Simulation summary

Task: estimate the ωB97X-D3(BJ) result for the transition state of the gas-phase reaction Ru(C2H5)Cp(CO)2 + HOSiH2OSiH2OH → Ru(OSiH2OSiH2OH)Cp(CO)2 + C2H6 (singlet path, step 2 of 2; second reactant: a molecular model of a pair of neighbouring silanols; surface modeled: silica).
Answer: unsigned imaginary frequency ν<sub>i</sub> 132 cm-1, length of the additional Ru-H bond between the two reactants 2.13 Å, Mayer bond order of the additional Ru–H bond between the two reactants 0.13 and Hirshfeld charge of the first reactant fragment 0.70 e

Q: What does ωB97X-D3(BJ) give for the transition state of the gas-phase oxygen transfer Co(CO)3 + N2O → CoO(CO)3 + N2 (quartet path)?
A: The unsigned imaginary frequency ν<sub>i</sub> is 212 cm-1, the cobalt–nitrogen interatomic distance (shorter additional reactant–reactant bond) is 2.13 Å, the MBO(Co–N) for the shorter additional inter-reactant bond is 0.37, the r(Co-N) for the longer additional inter-reactant bond is 2.27 Å, the MBO(Co–N) for the longer additional inter-reactant bond is 0.33 and the Hirshfeld charge of the first reactant fragment is 0.48 e.

Q: What does ωB97X-D3(BJ) give for the oxidative addition (OA) saddle point of the gas-phase reaction Ru(C<sub>6</sub>H<sub>6</sub>) + H<sub>2</sub> → RuH<sub>2</sub>(C<sub>6</sub>H<sub>6</sub>) (elementary step 2/2, S = 1 spin surface)?
A: The unsigned imaginary frequency ν<sub>i</sub> is 300 cm-1, the Hirshfeld charge of the first reactant fragment is 0.25 e and the sum of atomic spin populations over the first reactant is 1.89.

Q: What does ωB97X-D3(BJ) give for the RhCl3 + BH3 → RhHCl2 + BH2Cl ligand-exchange transition state in the gas phase (elementary reaction 1 of 2 in the spin-singlet route)?
A: The unsigned imaginary frequency ν<sub>i</sub> is 66 cm-1, the length of the additional Rh-B bond between the two reactants is 2.03 Å, the Mayer bond order of the additional Rh–B bond between the two reactants is 0.50, the length of the additional Rh-H bond between the two reactants is 1.87 Å, the Mayer bond order of the additional Rh–H bond between the two reactants is 0.24 and the Hirshfeld charge of the first reactant fragment is 0.02 e.